First-principles data

| Crystal | Symmetry | System | Method | Remark | Result |
|---|---|---|---|---|---|
| Te-doped 4H-SiC (P6₃mc, 3.0×10²¹ cm⁻³, 6.25% of C sites substituted) | - | periodic supercell, dopant charge state q = 0, h site next to 4 Si, undoped r2SCAN cell parameters, site point group 3m, SOC not included | r²SCAN | not checked against measurements; another form is close in energy, and other methods may prefer it; one dopant per cell can't show mixed charge states | number of delocalized host-band carriers per dopant atom 0.00 |
| SiC | P63mc | Sb on Si's site at the quadruple Shockley stacking fault (4,4) on (0001), 4H polytype, Zhdanov numbers counted towards the Si face, charge +1 | PBEsol on rescaled r²SCAN geometries (VASP) | not checked against measurements; uncertain by about 0.01 eV from the potential step across the fault | segregation energy (on the site nearest the fault plane, negative if bound, from the bulk's hexagonal site, from the side of the polar fault on which the guest's energy is lower) 0.129 eV; segregation energy (on the lowest site near the fault, negative if bound, from the bulk's hexagonal site, from the side of the polar fault on which the guest's energy is lower) 0.117 eV |